SrFeGaO4 (space group Pnma) by r2SCAN → net magnetic moment 0.00 μB/atom
MnNbO4 (space group P2/c, monoclinic) by HSE06 (remark: not the ground state) → net magnetic moment 0.67 μB/atom
NiBi2SnO6 (space group Cm, monoclinic) by PBE (remark: not the ground state) → net magnetic moment 0.20 μB/atom
SrMn2P2 (space group P-3m1, trigonal) by LDA → net magnetic moment 0.48 μB/atom
ZnMnSeS (space group P3m1, trigonal) by PBE+U → net magnetic moment 1.25 μB/atom
VMoSSe3 (space group P3m1, trigonal) by rVV10 → net magnetic moment 0.16 μB/atom
hexagonal BaVS3 (space group P63/mmc) by r2SCAN → net magnetic moment 0.20 μB/atom
Gd2Pd7Si3 (space group P6/mmm) by PBE+U → net magnetic moment 1.22 μB/atom
Co4Cu3Al7 (space group P3m1, trigonal) by r2SCAN → net magnetic moment 0.31 μB/atom
rhombohedral bismuth ferrite, uniaxial [0001] strain of +3% by LDA+U (remark: not the ground state) → net magnetic moment 1.00 μB/atom; vs expt.: BiFeO3 (perovskite): saturation moment per atom 0.01 μB (in a saturating field, 5 K, weak ferromagnetism of canted antiferromagnet, epitaxial film, SQUID magnetometry)
NiFe (space group P4/mmm, tetragonal) by r2SCAN+rVV10 → net magnetic moment 1.69 μB/atom; vs expt.: Fe0.5Ni0.5 (alloy, Fm-3m): saturation moment per atom 1.56 μB (single crystal, 300 K, disordered, volume magnetization)
PtNi3 (space group Pmmm, orthorhombic), uniaxial [010] strain of +2.4% by LDA → net magnetic moment 0.54 μB/atom; vs expt.: unstrained Ni0.75Pt0.25 (alloy): saturation moment per atom 0.44 μB
H2MnFeO4 (space group Pmc21, orthorhombic), under 6 GPa pressure by WC → net magnetic moment 0.12 μB/atom
CrFeCoCd (space group F-43m) by LDA → net magnetic moment 1.71 μB/atom
Li2Mn3GaO8 (space group R-3m, rhombohedral) by LDA+U → net magnetic moment 0.71 μB/atom
Ti2VS4Se2 (space group P3m1) by LDA → net magnetic moment 0.08 μB/atom